ZrCl₄ on dehydrated amorphous SiO₂ with strained, exposed Si and 1.4 free OH/nm², coverage 0.69 per nm², reacted: split into ZrCl3 (on O) and Cl (on Si), 1 Zr-Cl bond opened by ωB97M-V//r²SCAN+rVV10 (remark: the same calculation in r2SCAN+rVV10 missed its lab check; one small patch, and a learned potential made the glass; the surface is metastable, as it has a lower form; other products may be lower) -> ΔE_ads, reactive, from the gas phase (exothermic < 0) -2.95 eV